{"compound": "Pb2ZrTiO6", "space_group": "R3m", "system": "Ge on Ti's site", "method": "DD-RSH-CAM", "remark": "this charge state isn't settled", "displacement of Ge from the lattice site in charge state +2 [Å]": 0.19}